The (0 0 1) surface of Ba2CuF6 (Cmce, no. 64) (terminated by half a plane of F, with F beneath) was studied in DFT-r2SCAN, where its surface energy equals 0.5 J/m².
A Cl substitutional on S (ClS) in Ni3S8Ta2 (Pbam, no. 55) (4h position, fractional coordinates 0.08, 0.36, 0.5, optimal growth conditions for forming this defect) was studied in r2SCAN with HSE06 band edges (remark: further charges may be stable), where its energy of formation for net charge +1 with the electron chemical potential at the VBM equals -0.25 eV.
Within r2SCAN with HSE06 band edges, an Er substitutional on Hf (ErHf) in Hf2N2S (P-3m1, no. 164) (Δμ at the growth limit of lowest defect ΔHf) is found to have a midgap formation energy of 0.55 eV.
Within DFT-r2SCAN, the (1 1 1) surface of GdInPt4 (F-43m, no. 216) (terminated by half a plane of In, with Pt beneath) is found to have a work function of 4.1 eV.
A random mixed crystal of PbxSn1−xTe (x = 0.743) (Fm-3m, no. 225) was studied in r2SCAN+rVV10, where its formation energy from the elements equals -0.4 eV atom⁻¹.
The (1 0 3) surface of Cu2Ga5Sr (Immm, no. 71) (Cu-terminated, with 2 Ga beneath) was studied in DFT-r2SCAN, where its Δz of surface Cu (positive away from the slab center) equals -0.32 Å.
Within r2SCAN+rVV10 with HSE06 band edges, Cl on S's site in Ta2PdS6 (C2/m) (site 4i at 0.34 0 0.46, in the growth that favours it most) is found to have an energy of formation for net charge +1 with the electron chemical potential at the VBM of 0.13 eV and an energy of formation for net charge 0 with the electron chemical potential at the VBM of 0.42 eV.
Within DFT-r2SCAN, the (0 1 1) surface of InRh2Y2 (Immm, no. 71) (Y-terminated, with Rh beneath) is found to have a Δz of surface Y (positive away from the slab center) of -0.06 Å.